Simulation summary

When Sc substituting for Al at the asymmetric 35.4° grain boundary (1 -4 1)/(-11 -4 5) (Σ27) in L12 Al3Sc (areal antisite concentration of 0.94 nm⁻², lowest-energy geometry obtained) is calculated with GGA-PBEsol (remark: not checked against measurements), the mean E_seg per antisite atom (vs. substitutional site in bulk Al3Sc, negative = bound) is -1.43 eV.